compound & symmetry & system & theory & remark & result \\
\hline
SrCa$_2$Zn$_2$ & - & (100)-oriented film, about 9 Å thick (on the ordered crystal's own axes), with Li for the outermost Ca & hybrid DFT (HSE06) & - & DOS near E$_F$ (about ±0.2 eV) 0.556 states/eV per atom \\
Y$_2$GaSi$_2$ & Immm, no. 71 & (100) facet, 8.0 Å film & DFT-PBEsol & - & DOS near E$_F$ (about ±0.2 eV) 0.622 states/eV per atom \\
CaMgGa3 & I-4m2 & (100) surface, 6.3 Å film & r²SCAN+D4 & doubtful: the cells may differ in a second way, such as a distortion that only some of them made, so their differences needn't come from the stated change & DOS near E$_F$ (about ±0.2 eV) 0.658 states/eV per atom \\
Sr2CaAu2 & P4/mbm & (101) surface, 11.8 Å film & DFT-PBEsol & - & DOS near E$_F$ (about ±0.2 eV) 0.653 states/eV per atom \\
FeRh2Al3 & P4/mmm & (110) surface, 4.1 Å film & hybrid DFT (HSE06) & - & DOS near E$_F$ (about ±0.2 eV) 0.340 states/eV per atom; spin polarisation in the vicinity of the Fermi level 8.36 %; largest on-site spin moment 2.816 μ_B \\
Ir$_2$Ni & I4/mmm, no. 139 & (110) facet, 9.5 Å film & vdW-DF-cx & - & DOS near E$_F$ (about ±0.2 eV) 1.294 states/eV per atom \\
LaNiSiN & P4/nmm, no. 129 & (100) facet, 5.7 Å film & DFT (r2SCAN) & - & DOS near E$_F$ (about ±0.2 eV) 0.446 states/eV per atom \\
ordered Ta$_3$W$_{0.5}$Mo$_{0.5}$ & I4/mmm, no. 139 & (100) facet, 9.1 Å film & hybrid DFT (HSE06) & - & DOS near E$_F$ (about ±0.2 eV) 0.698 states/eV per atom \\
CaPtZnAl$_2$ & I4mm, no. 107 & (100) facet, 10.3 Å film & DFT (r2SCAN) & - & DOS near E$_F$ (about ±0.2 eV) 0.541 states/eV per atom \\
Fe$_3$Pt$_4$Ni$_2$ & C2/m, no. 12 & (100) facet, 7.8 Å film & hybrid DFT (HSE06) & - & DOS near E$_F$ (about ±0.2 eV) 0.276 states/eV per atom; largest on-site spin moment 3.540 μ_B \\
CaMnRuGe$_2$ & I-4m2, no. 119 & (100) facet, 4.0 Å film & hybrid DFT (HSE06) & - & DOS near E$_F$ (about ±0.2 eV) 0.372 states/eV per atom; spin polarisation in the vicinity of the Fermi level 29.75 %; largest on-site spin moment 4.139 μ_B \\
ScMnSi & - & (100)-oriented film, about 8 Å thick (on the ordered crystal's own axes), with Cr for the outermost Mn & DFT (r2SCAN) & - & DOS near E$_F$ (about ±0.2 eV) 0.655 states/eV per atom; spin polarisation in the vicinity of the Fermi level 18.85 %; largest on-site spin moment 3.125 μ_B \\
Pt$_7$Ag$_5$ & P2/m, no. 10 & (100) facet, 11.9 Å film & hybrid DFT (HSE06) & - & DOS near E$_F$ (about ±0.2 eV) 0.441 states/eV per atom \\
TaPt2 & Immm & (001) surface, 12.7 Å film & BLYP & - & DOS near E$_F$ (about ±0.2 eV) 0.847 states/eV per atom \\
Zr2Ni2Ag & P4/mbm & (101) surface, 8.9 Å film & EV93 & - & DOS near E$_F$ (about ±0.2 eV) 0.924 states/eV per atom \\
TeSe & P2$_1$2$_1$2$_1$, no. 19 & (001) facet, 11.0 Å film & DFT-PBEsol & doubtful & DOS near E$_F$ (about ±0.2 eV) 0.273 states/eV per atom \\